compound & space group & case & method & result \\
\hline
Hf2Ni4ZnAl & P-3m1 & Sn substituting for Al, 1 in 4 & r2SCAN & D(E) averaged from about 0.4 eV below to about 0.4 eV above E$_{F}$ 0.561 states/eV per atom \\
BaCaPb & P4/nmm & - & GW (G0W0 from r²SCAN) & calculated E$_{g}$ 0.67 eV \\
MoGaO$_{4}$ & I4$_{1}$md & - & r2SCAN & calculated maximum gap around the Fermi energy 0.782 eV; calculated energy of the lowest unoccupied state relative to the highest occupied state 0.782 eV \\
Fe$_{3}$Co$_{4}$ & Fmmm & - & SevenNet-0 (machine-learned potential) & V/N 10.9 Å^3/atom \\